DFT results

With DFT (LDA), we obtain for orthorhombic SnPd₅ (Cmmm, No. 65) a volume per atom of 14.9 A^3/atom. With OFR2, we obtain for PdPtGe (P63mc) (remark: doubtful: it includes the strain energy of another functional's geometry) a formation energy from the elements of -0.45 eV/atom. Calculations on a 2D sheet of SnPbSe₂ (two monolayers stacked with a 180° twist, lead above tin) with r2SCAN+rVV10 yield a N(E) within ~0.2 eV of E_F of 0.287 states/eV per atom and an interlayer binding energy of the bilayer of 0.538 J/m². With DFT-HSE06, we obtain for FePtCo2Mn8 (Pm) a N(E) within ~0.4 eV of E_F of 0.313 states/eV per atom, a degree of spin polarisation around E_F of -23.79 % and a maximum local spin moment of 3.715 μ_B. With RPA@r2SCAN, we obtain for Na2SrS2 (P-3m1) a formation energy from the elements of -1.83 eV/atom. Calculations on orthorhombic PtPdMo (Cmmm, No. 65) (superlattice period 1 + 1) with WC yield a calculated bandgap of 0.00 eV. With PET-MAD-S 1.6 (machine-learned potential), we obtain for hexagonal Pd₂Te (P6₃/mmc, No. 194) a formation energy from the elements of -0.23 eV/atom. Calculations on monoclinic Ba₂CPNIBr (Cm, No. 8) (superlattice period 1 + 1) with DFT-PBEsol yield an average electron effective mass of 1.12 m_e.